1. amorphous InGaZnO4 of low density (5.53 g/cm³), Ga atom (neighbours O at 1.80, 1.81 and 1.85 Å; nearest metal In at 2.99 Å; 2.04 Å from the defect) at an O vacancy (charge +1; the missing O was bonded to 3 In and 1 Ga; nearest metals In at 1.8 Å, Ga at 2.0 Å, In at 2.5 Å, In at 2.6 Å and Zn at 3.2 Å): r2SCAN (remark: not checked against measurements; a learned potential made the glass; this method's Ga and In couplings were 30 to 70% too small in two measured radicals; the isotropic part lacks core polarization; this form is never the stable one in HSE06) Fermi contact term of the ⁶⁹Ga nucleus 615 MHz, smallest-magnitude principal value of the ⁶⁹Ga hyperfine tensor 570 MHz, ⁶⁹Ga HFC tensor principal value of intermediate magnitude 574 MHz, ⁶⁹Ga HFC tensor principal value of greatest magnitude 702 MHz